Calculated properties

DFT (r2SCAN) predicts that an O atom (bonded to 3 In and 1 Ga at 1.87 to 2.38 Å) in amorphous InGaZnO4 with a low mass density of 4.75 g cm⁻³ (defect-free, quenched sample 4) (remark: such values missed their lab check; a learned potential made the glass) has a ¹⁷O quadrupole coupling constant (C_Q) of -2.68 MHz and an electric field gradient asymmetry parameter of 0.62.